DFT results

Task: estimate the ωB97M-V//ωB97X-D3(BJ) result for the protolytic cleavage of a ligand from ScBr3 by (CH3)3CNH2 yielding Sc((CH3)3CNH)Br2 and HBr in the gas phase (remark: this method missed its lab check on transition metals' reaction enthalpies).
Answer: molar reaction enthalpy Δ_rH at T = 298 K 78.4 kJ/mol, ΔG_rxn (100 °C, 1 bar) 87.9 kJ/mol, ΔG_rxn (200 °C, 1 bar) 90.6 kJ/mol, ΔG_rxn (300 °C, 1 bar) 93.2 kJ/mol and ΔG_rxn (400 °C, 1 bar) 95.7 kJ/mol